DFT results

We ran HSE06 on r2SCAN geometries on an O atom (bonded to 2 In and 1 Ga; 3.16 Å from the defect) at an O vacancy holding two H (charge +2; as one H on metal and a hydroxyl; the missing O was bonded to 1 In, 1 Ga and 1 Zn; nearest metals Zn at 1.9 Å, Ga at 2.0 Å, In at 2.5 Å, Ga at 2.7 Å and Ga at 3.1 Å) in InGaZnO4 (amorphous) (remark: such values missed their lab check; a learned potential made the glass) and found that its ¹⁷O quadrupole coupling C_Q (eQV_zz/h) is 5.79 MHz.
When an In atom (bonded to 5 O at 2.12 to 2.19 Å) in amorphous 10:1:1 indium-gallium-zinc oxide (undefected host, quenched structure no. 3) is calculated with LAK on r2SCAN geometries (remark: such values missed their lab check, which had only other elements; a learned potential made the glass), the nuclear quadrupole interaction constant C_Q(¹¹⁵In) is 163 MHz.
We ran PBE0-D3(BJ) on the gas-phase reaction V(OSiMe3)4 → V(OSiMe3)3 + OSiMe3 and found that its reactant V-O distance to the leaving group is 1.782 Å, its total Wiberg-Mayer bond order to the leaving ligand is 0.89, its relaxed force constant of the dissociating bond is 359 N/m, its net charge on the dissociating ligand in the undissociated reactant from Bader analysis is -0.57 e and its bond snapping energy (electronic, unrelaxed fragments) is 453 kJ mol⁻¹.
When an H atom (neighbours Ga at 1.61 Å (which has 3 O); nearest O at 2.55 and 2.64 Å) at an O vacancy holding one H (charge 0; as H on metal; the missing O was bonded to 1 In and 2 Ga; nearest metals Ga at 1.9 Å, In at 2.6 Å, Ga at 2.7 Å, In at 3.0 Å and In at 3.6 Å) in amorphous 1:2:1 indium-gallium-zinc oxide is calculated with HSE06 on r2SCAN geometries (remark: not checked against measurements; a learned potential made the glass; this form is never the stable one in HSE06), the ¹H Fermi contact hyperfine coupling is 23.9 MHz, the ¹H hyperfine interaction along the principal axis of weakest coupling is 18.5 MHz, the A_mid(¹H) (hyperfine principal value of intermediate magnitude) is 18.7 MHz and the ¹H hyperfine interaction along the principal axis of strongest coupling is 34.5 MHz.
We ran ωB97M-V/C-PCM//B3LYP-D4 on the cleavage of the Si–N bond by aqueous F⁻ in the Si(OH)3-NHCH3 cluster model of SiCN (1 M etchant, 3 more waters treated explicitly, associative channel) (remark: this method missed its lab check) and found that its ΔG(separated reactants → adduct IM3) at 25 °C is 2.8 kJ mol⁻¹, its G_rel of the 4th TS (Si–N bond-breaking step, 25 °C, separated reactants as reference) is 12.4 kJ mol⁻¹ and its relative free energy of the product complex (PC) at 25 °C, with the sum of the isolated reactants set to zero is 4.3 kJ mol⁻¹.
When the product complex of the vapor-phase ligand redistribution MoI4 + AlH3 → MoHI3 + AlH2I (in the S = 1 spin state) is calculated with ωB97X-D3(BJ), the d(Al–I) for the bond formed by the reaction is 2.46 Å and the aluminum-iodine bond order from Mayer analysis for the bond that the reaction forms is 1.17.
We ran HSE06 ΔSCF on r2SCAN+rVV10 geometries on a Mo atom (in ClMoO2; bonded to 2 O and Cl, and to Ge of the surface) of the adsorbed product of the step Ge-H* + MoO2Cl2 → Ge-MoO2Cl* + HCl on Ge(100)-(2×1):H with H–Ge–Ge–H dimers (coverage 0.78 × 10¹⁴ cm⁻²) (remark: not checked against measurements; the product may have lower forms; less sure, as electrons probably drifted into a level that the hole pulls down; less sure for a transition metal in a compound) and found that its Mo 3d5/2 core-level shift (CLS) referenced to Mo with 2 O and 2 Cl neighbors in the free MoO2Cl2 molecule is -4.52 eV.
We ran hybrid DFT (HSE06) on a vacancy of O in Si2N2O (space group Cmc21) (charge -1, spin 1/2, about C1 symmetry, nucleus: Si with 1 O at 1.63 Å and 3 N at 1.72 to 1.74 Å, 4.85 Å from the atom with the most spin) (remark: the isotropic part lacks core polarization) and found that its ²⁹Si A-tensor principal component of least magnitude is -47.6 MHz, its ²⁹Si principal hyperfine coupling constant (intermediate in magnitude) is -47.7 MHz and its ²⁹Si A-tensor eigenvalue of greatest magnitude is -53.4 MHz.
When one In atom on free-standing monolayer 1T-PtSe2 with one Pt vacancy (where it lands from above, in a periodic sheet of 47 atoms) is calculated with HSE06+rVV10 on r2SCAN+rVV10 geometries, the HOMO level, with the atom-side vacuum level as zero is -5.09 eV and the E_LUMO vs. vacuum level on the side with the atom is -4.22 eV.
When an O atom (in C2H8HfInO3; bonded to H, Hf and In) of the adsorbed product of the step Hf-O-H* + InMe3 → Hf-O-InMe2* + CH4 (earlier: HfCl4 binds at O-H and loses Cl as HCl, then H2O replaces the grafted group's Cl with OH, releasing HCl (three times)) on α-cristobalite SiO2(101) with 4.9 single silanols per nm² (coverage 0.61 per nm²) is calculated with r2SCAN ΔSCF on r2SCAN+rVV10 geometries (remark: its lab check passed, but had no case like this; the product may have lower forms), the O 1s XPS binding energy referred to the vacuum level of the surface before adsorption and calibrated to a single measured peak is 538.11 eV, the O 1s CLS relative to the substrate component is 0.14 eV, the initial-state contribution to the O 1s core-level shift relative to the substrate peak is 0.18 eV and the final-state contribution to the O 1s core-level shift relative to the substrate peak is -0.04 eV.
We ran DFT (PBEsol) on wurtzite ZnO with Mg on 50% of the cation sites ((0001) film at -3% biaxial strain, one quasi-random Zn24Mg24O48 cell) (remark: not checked against measurements) and found that its open-circuit longitudinal sound velocity along the c axis is 7.64 km s⁻¹.
We ran hybrid DFT (HSE06) on Mo substituting for Al in cubic ordered In0.75Al0.25As (space group #215) (ordered phase of the alloy) (remark: spin-orbit coupling matters here, and is left out; less sure for a partly filled d or f shell) and found that its (+/0) CTL above the VBM is 0.99 eV and its (+/0) CTL below the CBM is 0.05 eV.
We ran hybrid DFT (HSE06) on interstitial H near the Si0.75Ge0.25/Si(001) interface, with the Si0.75Ge0.25 pseudomorphic (depth 6.8 Å in Si (interface 1), bonded to 2 Si in charge state +1 and to 1 Si in charge state -1) (remark: one site in one model; a metastable level; this method missed its lab check) and found that its Et − Ev (+1/0), Si0.75Ge0.25 is 0.66 eV, its EC − Et (+1/0, Si0.75Ge0.25) is 0.25 eV, its Et − Ev (+1/0), Si is 0.92 eV, its separation of the Si conduction-band bottom from the +1/0 charge-state transition level, E_CBM − ε is 0.21 eV, its Et − Ev (0/-1), Si0.75Ge0.25 is 0.37 eV and its EC − Et (0/-1, Si0.75Ge0.25) is 0.54 eV.
When the reaction [C5H7O2]* + MoO2Cl2 → Cl* + [C5H7O2]MoO2Cl* at a full inhibitor layer of acetylacetone (enol) (bound by Hacac → C5H7O2* + ½ H2; 3.3 per nm²) on bare Mo(110) (1.54 nm² cell) is calculated with optB88-vdW//r2SCAN+rVV10 (remark: not checked against measurements), the ΔEr for forming the adsorbed products from the non-interacting reactants is -0.53 eV.
When Sr substituting for Hf in monoclinic HfO2 (ground-state structure at each charge state q) is calculated with DFT (r2SCAN) (remark: not checked against measurements), the lowest diagonal component of the elastic dipole tensor in its principal axes, for charge state -2 and a Fermi level at the valence band edge (positive if it swells the crystal) is 12.9 eV, the P2 (principal elastic dipole components ordered P1 ≤ P2 ≤ P3, positive = expansive), q = -2, EF = E_VBM is 18.3 eV and the maximum eigenvalue of the elastic dipole tensor Pij for q = -2 and EF = E_VBM (positive = expansive) is 26.6 eV.
When a single Cl adatom on Ru(0001) is calculated with DFT (PBEsol) (remark: the same calculation in r2SCAN+rVV10 missed its lab check on barriers), the Ea for hopping along the fast-diffusion direction is 0.250 eV.